Calculated properties

| Compound | System | Method | Remark | Cu 2p3/2 core-level shift with respect to the substrate line [eV] |
|---|---|---|---|---|
| clean Cu₂O(111) slab | surface Cu atom (bonded to O, and to Cl of the adsorbate; 0.7 Å below the adsorbate-free surface's top heavy atom; Cu-O 1.89 Å, Cu-adsorbate Cl 2.24 Å) beside reacted SiCl4 (split into Cl3Si (on Cu and O) and Cl (on Cu)), θ = 0.81 nm⁻² | PBEsol ΔSCF on r²SCAN+rVV10 geometries | its lab check passed, but had no case like this; another termination may be more stable; the surface is metastable, as it has a lower form; includes a rearrangement of the slab; other products may be lower; less sure for a transition metal in a compound | 0.41 |